In4Se3S (Pmn21) by r²SCAN+rVV10 → mean Bader basin volume (In) 27.7 Å³, mean Bader basin volume (Se) 36.8 Å³, mean Bader basin volume (S) 30.4 Å³
monoclinic YCrBr6 (C2, No. 5) by r²SCAN+U+rVV10 → mean Bader basin volume (Y) 14.6 Å³, mean Bader basin volume (Cr) 10.2 Å³, mean Bader basin volume (Br) 36.2 Å³
tetragonal Sr2Cu4GaGe3 (P-4m2, No. 115) by r²SCAN → mean Bader basin volume (Sr) 17.8 Å³, mean Bader basin volume (Cu) 16.2 Å³, mean Bader basin volume (Ga) 18.3 Å³, mean Bader basin volume (Ge) 21.5 Å³
orthorhombic Ag3Ga5 (Imm2, No. 44) by r²SCAN → mean Bader basin volume (Ag) 18.5 Å³, mean Bader basin volume (Ga) 17.4 Å³
tetragonal SrMn2P4 (I4/mmm, No. 139) by r²SCAN → mean Bader basin volume (Sr) 18.6 Å³, mean Bader basin volume (Mn) 12.8 Å³, mean Bader basin volume (P) 20.4 Å³
orthorhombic Y3Ni4Ge2Si2 (Immm, No. 71) by r²SCAN → mean Bader basin volume (Y) 14.3 Å³, mean Bader basin volume (Ni) 14.4 Å³, mean Bader basin volume (Ge) 22.8 Å³, mean Bader basin volume (Si) 16.3 Å³
Sc5Sn3 (P63/mcm) by r²SCAN → mean Bader basin volume (Sc) 14.6 Å³, mean Bader basin volume (Sn) 38.1 Å³
monoclinic Sr12As5N2 (C2/m, No. 12) by r²SCAN+rVV10 → mean Bader basin volume (Sr) 25.2 Å³, mean Bader basin volume (As) 54.1 Å³, mean Bader basin volume (N) 23.7 Å³
Rb2KAt3 (P-3m1) by r²SCAN+rVV10 → mean Bader basin volume (Rb) 31.2 Å³, mean Bader basin volume (K) 23.8 Å³, mean Bader basin volume (At) 70.6 Å³
hexagonal Y6IrGe2 (P-62m, No. 189) by r²SCAN → mean Bader basin volume (Y) 18.6 Å³, mean Bader basin volume (Ir) 41.9 Å³, mean Bader basin volume (Ge) 37.5 Å³
Mg2RuIrP2 (Ibam) by r²SCAN → mean Bader basin volume (Mg) 6.0 Å³, mean Bader basin volume (Ru) 16.9 Å³, mean Bader basin volume (Ir) 19.9 Å³, mean Bader basin volume (P) 22.6 Å³
tetragonal Sc2RuCu (P4/mmm, No. 123) by r²SCAN → mean Bader basin volume (Sc) 10.8 Å³, mean Bader basin volume (Ru) 23.9 Å³, mean Bader basin volume (Cu) 21.3 Å³
tetragonal Ca2Pt4Ge3As (P-4m2, No. 115) by r²SCAN → mean Bader basin volume (Ca) 13.7 Å³, mean Bader basin volume (Pt) 24.0 Å³, mean Bader basin volume (Ge) 16.2 Å³, mean Bader basin volume (As) 18.3 Å³
monoclinic Li2Pb2CuB4O10 (C2/c, No. 15) by r²SCAN+U → mean Bader basin volume (Li) 3.1 Å³, mean Bader basin volume (Pb) 24.4 Å³, mean Bader basin volume (Cu) 10.4 Å³, mean Bader basin volume (B) 1.5 Å³, mean Bader basin volume (O) 15.8 Å³
Na3VO3Se (R3c) by r²SCAN → mean Bader basin volume (Na) 9.2 Å³, mean Bader basin volume (V) 8.2 Å³, mean Bader basin volume (O) 18.6 Å³, mean Bader basin volume (Se) 41.3 Å³
SrNiGa2 (Cmcm) by r²SCAN → mean Bader basin volume (Sr) 19.8 Å³, mean Bader basin volume (Ni) 17.1 Å³, mean Bader basin volume (Ga) 21.7 Å³
triclinic C10H10Cl2HgN6O2 (P-1, No. 2) by r²SCAN+rVV10 → mean Bader basin volume (Hg) 19.6 Å³, mean Bader basin volume (C) 8.3 Å³, mean Bader basin volume (O) 16.9 Å³, mean Bader basin volume (N) 14.9 Å³, mean Bader basin volume (H) 4.5 Å³, mean Bader basin volume (Cl) 30.0 Å³
FrIF2 (R-3m) by r²SCAN → mean Bader basin volume (Fr) 43.2 Å³, mean Bader basin volume (I) 49.6 Å³, mean Bader basin volume (F) 17.1 Å³
Hf3ZrPt2 (P4mm) by r²SCAN → mean Bader basin volume (Hf) 16.4 Å³, mean Bader basin volume (Zr) 16.1 Å³, mean Bader basin volume (Pt) 24.4 Å³
orthorhombic SrPtAs2 (Cmcm, No. 63) by r²SCAN → mean Bader basin volume (Sr) 18.8 Å³, mean Bader basin volume (Pt) 23.0 Å³, mean Bader basin volume (As) 23.3 Å³
Au2Zn2Al (Pmmn) by r²SCAN → mean Bader basin volume (Au) 25.2 Å³, mean Bader basin volume (Zn) 14.0 Å³, mean Bader basin volume (Al) 8.0 Å³
monoclinic Zr4MnNiAs2 (Pm, No. 6) by r²SCAN → mean Bader basin volume (Zr) 15.6 Å³, mean Bader basin volume (Mn) 19.2 Å³, mean Bader basin volume (Ni) 18.5 Å³, mean Bader basin volume (As) 22.7 Å³
cubic CaSiO3 perovskite (Pm-3m, No. 221) by r²SCAN → mean Bader basin volume (Ca) 10.3 Å³, mean Bader basin volume (Si) 2.5 Å³, mean Bader basin volume (O) 10.9 Å³
triclinic (C6H10O4N2)Cl2 (P-1, No. 2) by r²SCAN+rVV10 → mean Bader basin volume (C) 7.8 Å³, mean Bader basin volume (H) 2.3 Å³, mean Bader basin volume (O) 16.1 Å³, mean Bader basin volume (N) 12.5 Å³, mean Bader basin volume (Cl) 32.3 Å³